Calculated properties

According to PBE, the (112̄0) surface of CdZnSeTe (No. 160) (8.8 Å thick layer) has a surface energy of 0.24 J/m².
At the r2SCAN level, the (001) surface of NiAl (Pmmn) (20.4 Å film) (remark: doubtful: it includes the strain energy of another functional's geometry) shows a surface energy of 1.36 J/m².
At the r2SCAN level, the (100) surface of Ga5P2As3 (Imm2) (7.9 Å film) shows a surface energy of 0.78 J/m².
According to PBEsol, the (11-20) surface of ScTaC2 (R-3m) (9.5 Å film) has a surface energy of 3.39 J/m².